Computed values

We ran PBEsol on cubic ErYHgCd in F-43m, cubic and found that its volume per atom is 24.9 Å³/atom.